Calculations on TmZn2 [Imma] with HSEsol yield a mean density of states in a window of roughly ±0.4 eV centred on EF of 0.458 states/eV per atom, a degree of spin polarisation around EF of -1.54 % and a maximum local spin moment of 2.017 Bohr magnetons.
With DFT-PBEsol, we obtain for Mg2Pd3Si [R-3m] a mean density of states in a window of roughly ±0.4 eV centred on EF of 0.266 states/eV per atom.
With rev-vdW-DF2, we obtain for La2YRh3C6 [C2] a mean density of states in a window of roughly ±0.4 eV centred on EF of 0.208 states/eV per atom.
Calculations on TaMo3S4Se2Te2 [P3m1] with TASK yield a mean density of states in a window of roughly ±0.4 eV centred on EF of 0.344 states/eV per atom.
With DFT-PBEsol, we obtain for Nb10CoRh [C2/m] (ε_biax = +1.5% in the (100) plane) a mean density of states in a window of roughly ±0.4 eV centred on EF of 0.947 states/eV per atom, a strain energy of 6.254 meV/atom and an average in-plane normal stress (+ tensile, − compressive) of 4.031 GPa.
With optB86b-vdW, we obtain for PtPdS4 [P21/c] (keeping the PtPdSe4 lattice) a mean density of states in a window of roughly ±0.4 eV centred on EF of 0.174 states/eV per atom.
With hybrid DFT (HSE06), we obtain for Ti6FeRuRh4 [I4/mmm] a mean density of states in a window of roughly ±0.4 eV centred on EF of 0.435 states/eV per atom.
Calculations on Co2NiSi3P6 [C2] with DFT (LDA) yield a mean density of states in a window of roughly ±0.4 eV centred on EF of 0.462 states/eV per atom.